We ran rev-vdW-DF2 on N2H4(ads) on Br-precovered Mo(110) with an Br areal density of 5.3 × 10^14 cm⁻² (A = 1.12 nm²) (remark: the layer rearranges into a higher form than its reference, and a lower one may exist) and found that its minimum bond length from adsorbed-species nitrogen to surface molybdenum is 2.27 Å, its N–H bond length in the adsorbate is 1.03 Å and its r(N–N) within the adsorbate is 1.48 Å.